According to r²SCAN+rVV10, the reaction B2H6(g) → BH3* + BH3(g) (dissociative adsorption) at the two atoms of one dimer (bare Ge and bare Ge) on chlorine-passivated (2×1) reconstruction of the germanium (001) surface, outside the reaction site (2.56 nm² cell) has a length of the new B-Ge bond in the product of 2.13 Å.

At the r²SCAN+rVV10 level, the reaction BH3(g) → BH2* + H* (dissociative adsorption; BH2 goes to the Ge atom and H to the Si atom) at neighbouring atoms of two dimers in one row (bare Si and bare Ge) on clean Si(001)-2×1 (2.36 nm² cell) shows a length of the new B-Ge bond in the product of 2.00 Å and a length of the new H-Si bond in the product of 1.49 Å.